Calculated properties

formula & space group & case & functional & lowest Γ-point phonon frequency excluding acoustic modes (imaginary reported as negative) [cm-1] \\
\hline
InTe (indium monotelluride) & - & freestanding sheet & PET-MAD-S 1.6 (machine-learned potential) & 28.09 \\
MgCdSSe & Pmm2 & - & PBE & 65.40 \\